DFT results

## BaPbTiSnO6 (P4/nmm)
TPSS results
remark: doubtful
hole eff. mass (directional harmonic avg.): 1.482 mₑ

## Cu2 O4 Sn1 (Fd-3m, #227)
SevenNet-l3i5 (machine-learned potential) results
remark: without LO-TO splitting
highest phonon wavenumber at q = 0 (without LO–TO splitting): 541 cm^-1